Zn₂SnO₄ (P₄₁₂₂) with 6.25% W substitution for Zn (1.5×10²¹ cm⁻³), neutral impurity under periodic boundary conditions, site surrounded by 6 O, site-symmetry group 2, cell held at the undoped r2SCAN lattice, without spin-orbit coupling / TASK on r2SCAN geometries (remark: not checked against measurements; one dopant per cell can't show mixed charge states) / number of free electrons per dopant: 1
MgZnO₂:Ga (space group Pmc2₁) with Ga substituting 12.5% of Zn, [Ga_Zn] = 2.6×10²¹ cm⁻³, periodically doped ordered alloy, neutral impurities, r2SCAN cell parameters from before doping, excluding SOC / r2SCAN (remark: not checked against measurements) / number of free electrons per dopant: 1
Zn₂SnO₄ (P₄₁₂₂) with 6.25% Si substitution for Zn (1.5×10²¹ cm⁻³), neutral impurity under periodic boundary conditions, site surrounded by 4 O, site-symmetry group 2, cell held at the undoped r2SCAN lattice, without spin-orbit coupling / HSE06 on r2SCAN geometries (remark: not checked against measurements; another form is close in energy, and other methods may prefer it) / number of free electrons per dopant: 2
In₂O₃ in the Ia-3 structure with 3.12% substitution of In by Sb (9.5×10²⁰ cm⁻³), neutral impurity under periodic boundary conditions, site surrounded by 6 O, site-symmetry group -3, cell held at the undoped r2SCAN lattice, without spin-orbit coupling / HSE06 on r2SCAN geometries (remark: not checked against measurements; another form is close in energy, and other methods may prefer it) / number of free electrons per dopant: 2
hexagonal GaN (P63mc) with Zr substituting for 2.78% of the Ga atoms (1.2×10²¹ cm⁻³), non-SOC calculation, ordered array of neutral impurities, host at its undoped r2SCAN lattice constants / HSE06 on r2SCAN geometries (remark: not checked against measurements) / number of free electrons per dopant: 1 / calculated band gap of the undoped host: 3.199 eV
Zn₂SnO₄ (P₄₁₂₂) with 12.5% Sb substitution for Sn (1.5×10²¹ cm⁻³), non-SOC calculation, ordered array of neutral impurities, host at its undoped r2SCAN lattice constants / LAK on r2SCAN geometries (remark: not checked against measurements) / number of free electrons per dopant: 1
BAs (F-43m) with Te on 6.25% of the As sites (2.3×10²¹ cm⁻³), periodic array of neutral dopants, at the undoped r2SCAN lattice, no spin-orbit coupling / LAK on r2SCAN geometries (remark: not checked against measurements) / number of free electrons per dopant: 1
Zn₂SnO₄ (P₄₁₂₂) with 6.25% Ga substitution for Zn (1.5×10²¹ cm⁻³), neutral impurity under periodic boundary conditions, site surrounded by 6 O, site-symmetry group 2, cell held at the undoped r2SCAN lattice, without spin-orbit coupling / TASK on r2SCAN geometries (remark: not checked against measurements; another form is close in energy, and other methods may prefer it) / number of free electrons per dopant: 1
crystalline BAs (F-43m) containing 3.12 Sn_B impurities per hundred B sites (1.1×10²¹ cm⁻³), non-SOC calculation, ordered array of neutral impurities, host at its undoped r2SCAN lattice constants / r2SCAN (remark: not checked against measurements) / number of free electrons per dopant: 1
2H-MoS₂ (P63/mmc) substitutionally doped with rhenium to 5.8×10²⁰ cm⁻³ (3.12% of the molybdenum sites), bulk layered structure, periodically repeated neutral impurities, r2SCAN+rVV10 lattice of the pure host, spin-orbit coupling not included / r2SCAN on r2SCAN+rVV10 geometries (remark: not checked against measurements) / number of free electrons per dopant: 1
crystalline BAs (F-43m) containing 3.12 Se_As impurities per hundred As sites (1.1×10²¹ cm⁻³), non-SOC calculation, ordered array of neutral impurities, host at its undoped r2SCAN lattice constants / TASK on r2SCAN geometries (remark: not checked against measurements) / number of free electrons per dopant: 1
Ge-doped BAs (F-43m, 5.7×10²⁰ cm⁻³, 1.56% of B sites substituted), non-SOC calculation, ordered array of neutral impurities, host at its undoped r2SCAN lattice constants / LAK on r2SCAN geometries (remark: not checked against measurements) / number of free electrons per dopant: 1